tetragonal La2Rh2AlSi [P4mm] by r2SCAN (remark: without LO-TO splitting) -> top optical phonon 323 cm-1
tetragonal BaMgO2 [P4/mmm] by LDA (remark: doubtful: it includes the strain energy of another functional's geometry) -> energy of mixing from MgO and BaO in the Fm-3m structure 650.4 meV/atom